r2SCANh run on Fe2OCl4 (#2) finished: calculated least direct gap = 3.03 eV, density = 2.45 g/cm³
HSE06 hybrid DFT run on HgPdSe2 (#12) finished: calculated least direct gap = 1.84 eV
r2SCAN+U+rVV10 run on V3SeBr7 (#8) finished: calculated least direct gap = 1.08 eV
HSE06 hybrid DFT run on HgCdAsBr2 (P21/c) finished: calculated least direct gap = 2.14 eV
HSE06 hybrid DFT run on Co3CrO8H4 (#146) finished: calculated least direct gap = 3.19 eV
r2SCANh run on BaBe2N2 (I4/mcm) finished: calculated least direct gap = 2.29 eV, density = 4.55 g/cm³
HSE06 hybrid DFT run on Mn4P2S (#119) finished: calculated least direct gap = 0.97 eV
HSE06 hybrid DFT run on KCa(OH)3 (R3c) finished: calculated least direct gap = 5.29 eV
r2SCAN+rVV10 run on UMoO5 (#17) finished: calculated least direct gap = 0.60 eV
HSE06 hybrid DFT run on wurtzite-derived orthorhombic zinc tin nitride (#33) finished: calculated least direct gap = 1.41 eV, density = 6.54 g/cm³, energy above competing phases = 26 meV/atom
r2SCAN+U run on Li5Fe3O8 (#12) finished: calculated least direct gap = 0.45 eV
r2SCAN+U run on Bi2CoFeO6 (#26) finished: calculated least direct gap = 2.14 eV
HSE06 hybrid DFT run on Rb2MgZnF6 (P4/mmm) finished: calculated least direct gap = 8.17 eV
DFT-LDA run on Li10Hg2S7 (Fmm2) finished: calculated least direct gap = 2.54 eV
HSE06 hybrid DFT run on BaCu2Te2 (#139) finished: calculated least direct gap = 0.82 eV
r2SCAN+rVV10 run on CsLiRu2O6 (#162) finished: calculated least direct gap = 1.41 eV